Computed values

1. step in which adsorbed CHC(CF<sub>3</sub>)O and adsorbed O react to give adsorbed CC(CF<sub>3</sub>)O and adsorbed OH on Rh(111): rev-vdW-DF2 (remark: not checked against measurements) Δ<sub>r</sub>E for separately adsorbed species 0.24 eV
2. CH<sub>3</sub>CH(CH<sub>3</sub>)NC(CH<sub>3</sub>)NC(CH<sub>2</sub>)CH<sub>3</sub>* → CH<sub>3</sub>CH(CH<sub>2</sub>)NC(CH<sub>3</sub>)NC(CH<sub>2</sub>)CH<sub>3</sub>* + H* on Cu(111): rev-vdW-DF2 (remark: not checked against measurements) Δ<sub>r</sub>E for separately adsorbed species 0.71 eV
3. surface decomposition of SiCl2CH3* to SiClCH3* + Cl* on the Si termination of NbSi2(10-12): r²SCAN+rVV10//rev-vdW-DF2 (remark: not checked against measurements) Δ<sub>r</sub>E for separately adsorbed species -0.46 eV
4. TiN (100), bare, reaction PhPO3H2 → C6H6O3P* + H* (by O-H scission, with the H going to the surface's N; PhPO3H2 = phenylphosphonic acid), 1.16 nm² surface unit cell: r²SCAN+rVV10 (remark: not checked against measurements) ΔE<sub>r</sub> for forming the adsorbed products from the non-interacting reactants -3.08 eV
5. splitting of surface-bound CH<sub>3</sub>CH into surface-bound CH<sub>2</sub>CH and one hydrogen adatom on the molybdenum/silicon-terminated (110) face of tetragonal MoSi<sub>2</sub>: optB88-vdW//rev-vdW-DF2 (remark: not checked against measurements) Δ<sub>r</sub>E for separately adsorbed species 0.14 eV
6. the reaction SiBrCH3* → CH3* + SiBr* on Si-terminated TiSi(210) (axes b < c < a): r²SCAN+rVV10//rev-vdW-DF2 (remark: not checked against measurements) Δ<sub>r</sub>E for separately adsorbed species 0.79 eV
7. amorphous HfO2 with 6.7 OH per nm², reaction AlMe2(OiPr) → AlMe(OiPr)* + Me* (AlMe2(OiPr) = isopropoxodimethylaluminium), 1.19 nm² cell: rev-vdW-DF2//r²SCAN+rVV10 (remark: not checked against measurements; one patch of a glass that a learned potential made) ΔE<sub>r</sub> for forming the adsorbed products from the non-interacting reactants -1.79 eV
8. H-covered Si(110), reaction H* + H* → H2(g) (recombinative desorption) at two top atoms that surface each other across a trough (Si-H and Ge-H), 1.25 nm² cell: rev-vdW-DF2//r²SCAN+rVV10 (remark: not checked against measurements) ΔE to the non-interacting products (reaction energy) 1.91 eV, surface reaction energy excluding product desorption 1.88 eV, desorption energy of the gas-phase product 0.03 eV
9. step in which adsorbed MoCl<sub>5</sub> and adsorbed B react to give adsorbed MoCl<sub>4</sub> and adsorbed BCl on Mo(110): rev-vdW-DF2 (remark: this method puts whole depositions too far uphill) Δ<sub>r</sub>E for separately adsorbed species -0.64 eV
10. reaction Zn(Me-amd)* → Zn* + Me-amd* on Ir(111), Me-amd: N,N'-dimethylacetamidinate: r²SCAN+rVV10//rev-vdW-DF2 (remark: this method puts whole depositions too far uphill) Δ<sub>r</sub>E for separately adsorbed species -0.29 eV
11. bond-breaking step that turns adsorbed CH<sub>3</sub>C(O)CHC(CH<sub>2</sub>)O into adsorbed CH<sub>3</sub>CCHC(CH<sub>2</sub>)O plus oxygen adatom on Al/Co-terminated CoAl(110): rev-vdW-DF2 (remark: not checked against measurements) Δ<sub>r</sub>E for separately adsorbed species -0.26 eV
12. reaction Ir(EtCp)(cod)* → Ir(cyclo[CH2CH2CHCHCH2CHCHCH])(EtCp)* + H* on Al/Ir-terminated IrAl(110), cod: 1,5-cyclooctadiene: RPBE//rev-vdW-DF2 (remark: this method puts whole depositions too far uphill) Δ<sub>r</sub>E for separately adsorbed species 0.05 eV
13. COH* → OH* + C* on Si-terminated Mo<sub>3</sub>Si(110): rev-vdW-DF2 (remark: not checked against measurements) Δ<sub>r</sub>E for separately adsorbed species -0.41 eV
14. CH<sub>2</sub>CHCCH<sub>2</sub>* → CH<sub>2</sub>CCHCH* + H* on Ru(10-15): RPBE//rev-vdW-DF2 (remark: not checked against measurements) Δ<sub>r</sub>E for separately adsorbed species -0.17 eV
15. hydroxylated m-ZrO<sub>2</sub>(-111) with 4.5 × 10¹⁴ bridging OH/cm², reaction [C4H9O]* + Ru(tmm)(CO)3 → [C4H9O]Ru(tmm)(CO)2* + CO (Ru(tmm)(CO)3 = tricarbonyl(trimethylenemethane)ruthenium) at a full inhibitor layer of butanal (bound by butanal + H* → C4H9O*; 3.0 per nm²), 1.33 nm² surface unit cell: HSE06-D3(BJ)//r²SCAN+rVV10 (remark: not checked against measurements; the separated products may be too high) reaction energy from the separated reactants to the separated products 1.42 eV
16. Co(CO)(NO)(a) → Co(CO)(a) + NO(a), CoSi<sub>2</sub>(110), Co/Si termination: r²SCAN+rVV10//rev-vdW-DF2 (remark: this method puts whole depositions too far uphill) Δ<sub>r</sub>E for separately adsorbed species -1.00 eV